First-principles data

## β-TaON(100) [#14]
DFT (PBEsol) results
surface energy σ: 1.4 J/m²

## Cu8AlSi2 [Immm], (100) surface
DFT (r2SCAN) results
surface energy σ: 1.4 J/m²

## A15 W(310)
DFT (r2SCAN) results
work function: 4.5 eV
lab value: W (Im-3m): work function 4.5 eV ((310) face, cold field emitter)

## zinc-blende InP [F-43m], interstitial Ni
r2SCAN+rVV10 results
Ni binding energy (one added atom): -1.37 eV
partial atomic volume of a single added Ni atom: 3.1 Å3
difference in total cell magnetic moment (with minus without one interstitial Ni atom): 0.00 Bohr magnetons

## CaHf15O31 [P1]
r2SCAN+rVV10 results
theoretical band gap: 3.7 eV

## GaNb8 [#69], neutral Nb vacancy
DFT (r2SCAN) results
net magnetic moment of the vacancy supercell relative to the pristine supercell: 0.00 Bohr magnetons

## SnHf3O8 [#1]
DFT (r2SCAN) results
net magnetization: 0.0 μB/atom

## Al15AuIr24La8 [#35]
DFT (r2SCAN) results
crystal density: 12.41 g cm⁻³
energy relative to competing phases: 87 meV per atom
energy of cohesion: 6.27 eV atom⁻¹
DOS(E_F): 0.56 per eV per atom

## Ir6Ba4O19 [#197]
DFT (r2SCAN) results
G: 48 GPa
Young's modulus (Y): 128 GPa

## Nb2B3 [#63], dilute solid solution of rhodium
DFT (r2SCAN) results
solution energy of Rh: 0.21 eV
rhodium solution energy E_sol at saturation: 0.69 eV
change in supercell volume due to one Rh atom: -2.4 Å3

## ZnIn2GeN4 [I-42m]
hybrid DFT (HSE06) results
volume: 13 Å^3/atom

## InAg3Mg2La3 [#38]
DFT (r2SCAN) results
crystal density: 6.40 g cm⁻³
energy relative to competing phases: 9 meV per atom
energy of cohesion: 3.27 eV atom⁻¹
DOS(E_F): 0.90 per eV per atom

## Heusler MnNi2Sb
DFT (r2SCAN) results
bulk modulus: 149 GPa

## ordered In0.5Al0.5P [#122]
hybrid DFT (HSE06) results
volume: 23 Å^3/atom

## ZnCa4O5(130) [#79]
DFT (r2SCAN) results
surface energy σ: 0.7 J/m²

## Be3ZnO4 [#121], Na interstitial
DFT (r2SCAN) results
remark: with one Be atom pushed out of its site, may include the filling of a band
Na binding energy (one added atom): -5.05 eV
insertion voltage for a single Na atom: -5.05 V

## Sn2Ni2NbSc(11-20) [#160], no spin
DFT (r2SCAN) results
surface energy σ: 1.9 J/m²

## Al9Co3Nd2(310) [#63], no spin
DFT (r2SCAN) results
surface energy σ: 1.6 J/m²

## Mn5Fe4O12 [P-1]
r2SCAN+U results
G: 59 GPa
Young's modulus (Y): 157 GPa

## pyrite-type CdSe2
r2SCAN+rVV10 results
net magnetization: 0.0 μB/atom

## AlZn3Ti4 [#47]
DFT (r2SCAN) results
net magnetization: 0.0 μB/atom

## TiSc2N [#71]
DFT (r2SCAN) results
G: 52 GPa
Young's modulus (Y): 133 GPa

## SnPb3Te4 [#123]
r2SCAN+rVV10 results
G: 28 GPa
Young's modulus (Y): 70 GPa

## CsReP2O8 [#147], neutral O vacancy
DFT (r2SCAN) results
net magnetic moment of the vacancy supercell relative to the pristine supercell: 0.00 Bohr magnetons